First-principles data

Compound; Functional; Remark; Result
melt-quenched amorphous Si-Mg-O-N (cation ratio Si:Mg = 91:9, N/(N+O) = 0.82); r²SCAN+rVV10; a learned potential made the glass; "phonon heat capacity C_v(500 K) in the harmonic approximation 0.966 J/(g K); phonon heat capacity C_v(600 K) in the harmonic approximation 1.04 J/(g K)"
amorphous Si64H25C11 at 2.160 g/cm³; r²SCAN+rVV10; "a learned potential made the glass; the alloy has partly unmixed"; "phonon heat capacity C_v(100 K) in the harmonic approximation 0.308 J/(g K); phonon heat capacity C_v(150 K) in the harmonic approximation 0.485 J/(g K); phonon heat capacity C_v(200 K) in the harmonic approximation 0.626 J/(g K); phonon heat capacity C_v(250 K) in the harmonic approximation 0.733 J/(g K); phonon heat capacity C_v(300 K) in the harmonic approximation 0.813 J/(g K); phonon heat capacity C_v(400 K) in the harmonic approximation 0.924 J/(g K)"
melt-quenched amorphous Hf₀.₇₄Al₀.₁₈La₀.₀₈Ox; r²SCAN+rVV10; a learned potential made the glass; "phonon heat capacity C_v(100 K) in the harmonic approximation 0.124 J/(g K); phonon heat capacity C_v(150 K) in the harmonic approximation 0.185 J/(g K); phonon heat capacity C_v(200 K) in the harmonic approximation 0.235 J/(g K); phonon heat capacity C_v(250 K) in the harmonic approximation 0.272 J/(g K); phonon heat capacity C_v(300 K) in the harmonic approximation 0.300 J/(g K); phonon heat capacity C_v(400 K) in the harmonic approximation 0.336 J/(g K)"